DFT results

## dissociative ionization of gaseous TiCl₃I into TiCl₃ + I⁺ + 2 e⁻ by electron impact
ωB97M-V//ωB97X-D3(BJ) results
remark: not checked against measurements; unsure, as CCSD(T) disagrees; includes a large, rough spin-orbit shift
minimum energy thermochemically required for the reaction at 0 K: 12.35 eV

## a Si dangling bond (backed by two Si and one Ge) with added F near the interface of HfO2/SiO2 on Si0.5Ge0.5(001) strained to Si, 0.6 Å into the Si0.5Ge0.5 from interface 1, the upper (001) face of Si0.5Ge0.5 against SiO2
r2SCAN results
remark: one site in one model; shallow levels aren't counted; a lower structure may be missing
thermodynamically stable charge state for all Fermi levels in the Si₀.₅Ge₀.₅ gap: 0.00 e

## polar orthorhombic Hf₀.₅Zr₀.₅O₂ with Ce substituting for 6.25% of the cations, (111)-oriented film at -1% epitaxial strain, biaxial, one Hf₁₅Zr₁₅Ce₂O₆₄ special quasirandom structure, uniform switching through the t-phase
r2SCAN+rVV10 results
remark: not checked against measurements
energy barrier to polarisation reversal, ΔEb: 54.1 meV per formula unit
ΔE between final and initial polarization states, E_final − E_initial, with dopants kept on their original sites: 6.0 meV per formula unit
spontaneous polarization Ps (half the switched charge along c): 53.7 μC cm⁻²
spontaneous polarisation normal to the film surface, Ps,⊥: 31.7 μC cm⁻²

## the gas-phase dissociative electron attachment e⁻ + NbFCl2 → NbFCl⁻ + Cl
B2GP-PLYP-D3(BJ)//ωB97X-D3(BJ) results
remark: not checked against measurements; a ground state's spin is unsure
minimum energy thermochemically required for the reaction at 0 K: 3.27 eV

## carbon (space group Fd3̄m), point defect Alᵢ, q = -1, defect density 1×10²⁰ cm⁻³, without phonon-carrier scattering
PBEsol (partly with r2SCAN force constants) + T-matrix and Boltzmann transport results
remark: the same calculation in r2SCAN missed its lab check on dopants that give free carriers; from a small supercell, whose images affect the defect strongly
κph at 300 K for a 20 nm phonon-boundary scattering length: 53.4 W m⁻¹ K⁻¹
κph at 300 K for a 100 nm phonon-boundary scattering length: 117 W m⁻¹ K⁻¹
κph at 300 K for a 1000 nm phonon-boundary scattering length: 213 W m⁻¹ K⁻¹

## hydroxylated α-Al2O3(0001), with 15.3 bridging OH per nm², reaction O-H* + HfBr4 → O-HfBr3* + HBr (first ligand exchange), 1.37 nm² cell
RPBE//r2SCAN+rVV10 results
remark: r2SCAN+rVV10 missed its lab check on barriers; a lower path may exist
forward reaction barrier from the adsorbed state: 1.36 eV
ETS − E(separated reactants): 0.81 eV
ΔE‡_rev (adsorbed products): 1.13 eV

## cleavage of adsorbed SiHOC(CF₃)(CHC(CF₃)(O)) into surface-bound hexafluoroacetylacetonate and SiH on the (211) face of rhodium, hfac: hexafluoroacetylacetonate
rev-vdW-DF2 results
remark: this method missed its lab check; a lower path, on which other bonds change too, may exist; the saddle is mainly another motion than the bond's breaking
forward activation barrier from the adsorbed reactant: 0.94 eV

## aluminium nitride, point defect Hf(Al), most stable geometry for each charge state
HSE06 results
remark: not checked against measurements
formation energy change ΔE_form at the VBM for defect charge +1 and a -1.5% hydrostatic change in cell volume: 160 meV
formation energy change ΔE_form at the VBM for defect charge +1 and a +1.5% hydrostatic change in cell volume: -155 meV
E_form(ε_biax = -2%) − E_form(ε_biax = 0), (001) plane, q = +1, EF = EV: 231 meV
E_form(ε_biax = +2%) − E_form(ε_biax = 0), (001) plane, q = +1, EF = EV: -237 meV
ΔE_form (-1% strain, uniaxial stress ∥ [100], q = +1, EF at VBM, most stable orientation): 36 meV
ΔE_form (+1% strain, uniaxial stress ∥ [100], q = +1, EF at VBM, most stable orientation): -41 meV

## Ru(0001) with one fcc-bound H atom per top-layer Ru atom, O atom (in C2H2F3O2; bonded to C, and to 3 Ru of the surface) of reacted CF3COOH (turned into C2H2F3O2 (with H from the slab, on Ru)), adsorption density 0.99 nm⁻²
PBEsol ΔSCF on r2SCAN+rVV10 geometries results
remark: not checked against measurements; other products may be lower
O 1s XPS chemical shift referenced to O bonded to C in the free CF₃COOH molecule after addition of the adsorbate-free surface's work function: -2.89 eV

## ordered In₀.₇₅Al₀.₂₅As (space group P4̄3m), point defect Si(As), ordered alloy, at the chemical-potential limit that minimizes the defect formation energy, μ_Si = 0 eV and μ_As = -0.72 eV referenced to the elements
r2SCAN+rVV10 with HSE06 band edges results
remark: not checked against measurements
defect formation energy of the -1 charge state for EF at the valence band edge: 1.57 eV
defect formation energy at mid-gap: 1.06 eV

## wurtzite AlN with Zr on 18.8% of the cation sites and compensating vacancies on 6.25% of the cation sites, stress-free, one quasi-random Al36Zr9N48 cell, uniform polarization reversal through the layered hexagonal structure
r2SCAN+rVV10 results
remark: this method missed its lab check; real films switch at far lower fields
forward intrinsic coercive field (maximum-slope estimate from the switching path): 17.4 MV/cm
ideal coercive field from the steepest point of the switching energy profile, backward: 16.5 MV/cm

## stepped 4H-SiC(0001) surface with bilayer steps, H-terminated except at the reaction site, reaction SiF4(g) → SiF3* + F* (dissociative adsorption; SiF3 goes to the C atom and F to the Si atom) at an atom of a step's edge and a top atom bonded to it (bare C and bare Si), surface cell area 2.62 nm²
r2SCAN+rVV10 results
remark: not checked against measurements
adsorption energy before reaction (negative if bound): -0.37 eV
energy of reaction, from isolated reactants to product: -2.65 eV